Calculated properties

CrNiAs (Pnma) / PBE / mass density 7.67 g/cm^3 / energy of cohesion 4.16 eV per atom / DOS(EF) 0.23 per eV per atom
rhombohedral O3SiV (R-3, rhombohedral) / r2SCAN+U / mass density 4.61 g/cm^3 / formation energy with respect to competing phases 110 meV atom⁻¹
CaPdF6 (R-3) / r²SCAN / mass density 3.80 g/cm^3 / formation energy with respect to competing phases -84 meV atom⁻¹ / energy of cohesion 3.96 eV per atom [observed: density 3.8 g/cm³ (LiSbF6 type, direct density measurement)]
hexagonal CuScSi (P-6m2, hexagonal) / r²SCAN / mass density 4.85 g/cm^3 / formation energy with respect to competing phases 41 meV atom⁻¹ / energy of cohesion 4.85 eV per atom / DOS(EF) 0.28 per eV per atom [observed: CuScSi (TiNiSi type, Pnma): density 4.81 g/cm³ (X-ray density, X-ray diffraction)]